| compound | symmetry | case | expt. | theory | remark | result |
|---|---|---|---|---|---|---|
| SnCdAg2Te4 | No. 82 | - | - | r2SCAN+rVV10 | - | ρ_calc 5.96 g cm⁻³; energy above the convex hull of competing phases 21 meV per atom; crystal binding energy relative to isolated atoms 2.87 eV atom⁻¹ |
| Al2GeS | No. 122 | - | - | time-dependent r2SCAN | - | main EELS peak energy (TDDFT) 16.1 eV |
| Ti5ON4 | No. 87 | - | - | r²SCAN | - | magnetization M 0.00 μB/atom |
| SnAg2Te2S | No. 36 | - | - | HSE | - | theoretical band gap E_g 0.56 eV |
| GaTlTe2 | No. 140 | temperature: 300, grain: 20, mass of: Tl, mass: 23.0 | - | Boltzmann equation in r2SCAN, with Tl's mass set to 23 | - | average frequency-normalised phonon broadening at room temperature from Boltzmann transport in r2SCAN with a modified mass for one element 17.05 % |
| ThNiSn | F-43m | - | - | r2SCAN+rVV10 | - | G 54 GPa; Young's modulus E 140 GPa |
| Hg2Ge2AsP3 | No. 5 | temperature: 300, mass of: Hg, mass: 24.3 | - | Boltzmann equation in r2SCAN, with Hg's mass set to 24.3 | without scattering by electrons | average lattice thermal conductivity at room temperature (BTE, r2SCAN) with the atomic mass of one element changed 6.71 W/(m K); largest principal value of the r2SCAN BTE lattice thermal conductivity tensor at room temperature with the mass of one element artificially altered 7.01 W/(m K); κ_lat along the lowest-conductivity axis (T = 300 K, BTE, r²SCAN, mass of one atomic species changed) 6.41 W/(m K); r2SCAN-BTE phonon thermal conductivity anisotropy factor (highest/lowest direction) at room temperature after changing the atomic mass of one element 1.09; direction-averaged κ_L at room temperature without isotope scattering (r2SCAN phonon BTE, modified atomic mass for one element) 6.76 W/(m K); a-axis lattice thermal conductivity κ_lat at room temperature with mass substitution on one element (r2SCAN, phonon BTE) 6.74 W/(m K) |
| Fe3Rh | P4/mmm | (112) surface | - | r²SCAN | - | γ_surf 2.58 J m⁻² |
| Ti2ZnN | P63/mmc | - | - | GGA-PBEsol | - | smallest principal value of the phonon-limited resistivity tensor at room temperature 27.32 micro-ohm cm; ρ_max/ρ_min over crystal directions 1.72; ρ_ph(77 K) from Ziman's resistivity formula 4.46 micro-ohm cm; phonon-limited TCR at room temperature 0.392 % per K; Drude scattering time τ at room temperature 11.4 fs; plasma frequency (PBEsol) 3.68 eV |
| BiWSbO6 | C2 | - | - | r²SCAN | - | maximum directional lattice thermal conductivity at room temperature from the Boltzmann transport equation with r2SCAN 3.69 W/(m K) |
| GaLa2N3 | No. 15 | - | - | r²SCAN | - | maximum directional lattice thermal conductivity at room temperature from the Boltzmann transport equation with r2SCAN 2.81 W/(m K) |
| CuBe2GaSe4 | I-42m | - | - | HSE | - | theoretical band gap E_g 2.77 eV |
| Hf6CN2 | No. 162 | - | - | r²SCAN | - | G 81 GPa; Young's modulus E 209 GPa |
| Sn6Nb6Ca | No. 191 | - | - | r2SCAN+rVV10 | - | ρ_calc 7.79 g cm⁻³; energy above the convex hull of competing phases -6 meV per atom; crystal binding energy relative to isolated atoms 5.21 eV atom⁻¹; density of states at the Fermi energy 0.39 per eV per atom |
| forsterite (Mg2SiO4) | No. 62 | - | thermal conductivity = 3.3 W/(m K) (forsterite, ceramic) | Boltzmann equation in r2SCAN | - | r2SCAN BTE coherent share of κ_lat at room temperature 4.77 %; highest-to-lowest directional ratio of lattice thermal conductivity κ_l at room temperature obtained by solving the BTE with r2SCAN force constants 2.14; r2SCAN BTE phonon thermal conductivity κ_ph in the direction of poorest heat conduction at room temperature 6.55 W/(m K); ⟨Γ/ω⟩ (phonon BTE, r2SCAN, 300 K) 1.18 %; BTE-calculated mean phonon thermal conductivity κ_ph at room temperature using the r²SCAN functional 10.89 W/(m K); isotropically averaged lattice contribution to the thermal conductivity for a crystallite size of 20 nm at room temperature (DFT, r2SCAN) 4.8 W/(m K) |
| HfSiAs | No. 129 | (001) face | - | r²SCAN | - | E_vac − E_F 5.12 eV |
| sulvanite-type Cu3VTe4 | P-43m | temperature: 600, carriers: electrons, doping: 19 | - | r²SCAN | - | ratio of the maximum n-type power factor along the best axis to the worst-axis power factor at the same carrier concentration (AMSET, 600 K) 1.0; peak n-type ZT at 600 K with an assumed lattice thermal conductivity 1.42; conduction-band deformation potential 1.2 eV; electronic dielectric constant supplied to AMSET 10.6 |
| Zr5Si3N | No. 193 | - | - | r2SCAN, harmonic | - | frequency of the lowest-lying optic mode at the Brillouin-zone centre (r²SCAN, imaginary taken as negative) 43 1/cm; maximum Γ-point phonon frequency ω_max (r²SCAN, no non-analytic term correction) 576 1/cm; lowest cell-doubling phonon frequency (r2SCAN, negative if imaginary) 41 1/cm; r2SCAN imaginary soft-mode frequency (most negative value, 0 if none) 0 1/cm; maximum phonon frequency (r2SCAN) 581 1/cm; centre of gravity of the r²SCAN vibrational density of states 245 1/cm |
| GaCuSiSe4 | No. 82 | - | - | Boltzmann equation in r2SCAN | - | r2SCAN BTE coherent share of κ_lat at room temperature 1.08 %; highest-to-lowest directional ratio of lattice thermal conductivity κ_l at room temperature obtained by solving the BTE with r2SCAN force constants 1.41; r2SCAN BTE phonon thermal conductivity κ_ph in the direction of poorest heat conduction at room temperature 6.34 W/(m K); ⟨Γ/ω⟩ (phonon BTE, r2SCAN, 300 K) 1.43 %; BTE-calculated mean phonon thermal conductivity κ_ph at room temperature using the r²SCAN functional 7.20 W/(m K) |
| CdCa2P2 | No. 36 | (130) face | - | r²SCAN | - | γ_surf 0.77 J m⁻² |
| Na2Se2O7 | No. 2 | - | - | r2SCAN, averaged at 300 K, over all directions | - | mean hole effective mass m_h* 9.38 m0 |
| HfS | No. 225 | - | - | r²SCAN | - | volume per atom 17.1 Å3/atom |
| L10 AlTi | - | - | - | time-dependent r2SCAN | - | main EELS peak energy (TDDFT) 16.8 eV |
| LuKO2 | No. 166 | - | - | r2SCANh, of the electrons alone, at long wavelengths | - | refractive index anisotropy (Δn) 0.129; refr. index 1.815 |
| CdSrS2 | No. 62 | - | - | HSE | - | theoretical band gap E_g 2.69 eV |
| AlGeO3 | No. 162 | - | - | HSE06, with r2SCAN's spin-orbit correction | - | theoretical photodiode band gap 5.04 eV |
| TiScN2 | No. 123 | - | - | phonons alone in r2SCAN, at 300 K | - | electron mean free path λ at room temperature (r2SCAN, with any SOC correction) 5.9 nm; phonon-limited electrical resistivity at room temperature 18.52 micro-ohm cm |
| In2BAs3O12 | No. 176 | - | - | r2SCANh | - | theoretical minimum direct energy gap 4.70 eV; ρ_calc 4.45 g cm⁻³; energy above the convex hull of competing phases 14 meV per atom |
| RuNiDy2O6 | No. 14 | - | - | r²SCAN | - | ρ_calc 8.63 g cm⁻³; energy above the convex hull of competing phases 4 meV per atom |
| BeCs2O2 | No. 14 | - | - | r2SCAN+rVV10 with independent particles and HSE06's gap, where absorption reaches 1 per μm | by direct transitions alone, 0.53 eV above the indirect gap | photon energy at which the absorption coefficient reaches 1 μm⁻¹ 4.94 eV |
| Nd2O2Te | No. 139 | - | - | HSE | without LO-TO splitting | highest Γ-point phonon frequency 483 1/cm |
| Al2Ca3As4 | No. 15 | - | - | r²SCAN | - | r2SCAN-BTE κ_l ∥ a at room temperature 2.11 W/(m K); component of the lattice thermal conductivity tensor along b at room temperature (DFT-r2SCAN, BTE) 2.31 W/(m K); c-axis phonon thermal conductivity κ_ph at room temperature (Boltzmann transport equation, r²SCAN meta-GGA) 1.77 W/(m K); MFP below which phonons contribute 50% of κ_lat at room temperature (r²SCAN, BTE) 20.9 nm; directionally averaged lattice thermal conductivity κ_l at room temperature for a monoisotopic composition (Peierls–Boltzmann equation, r2SCAN) 2.07 W/(m K); r2SCAN BTE 4ph share of heat-carrying phonon scattering at room temperature 19.9 % |